Computed values

Q: What does HSE06 ΔSCF on r2SCAN+rVV10 geometries give for a C atom (in C3H8HfN; bonded to 3 H and N) of the adsorbed product of the step O-H* + (O)2Hf(NEtMe)2* → (O)3Hf(NEtMe)* + HNEtMe (earlier: Hf(NEtMe)4 binds at O-H and loses NEtMe as HNEtMe, then the grafted group loses NEtMe as HNEtMe to another O-H) on amorphous SiO2 surface at a coverage of 4.1 OH per nm² (surface coverage 0.69 nm⁻²) (remark: its lab check passed, but had no case like this; one small patch, and a learned potential made the glass; the surface is metastable, as it has a lower form; the product may have lower forms)?
A: The binding energy Eb of the carbon 1s level with respect to the vacuum level of the surface without adsorbates (calibrated to one measured line) is 291.35 eV.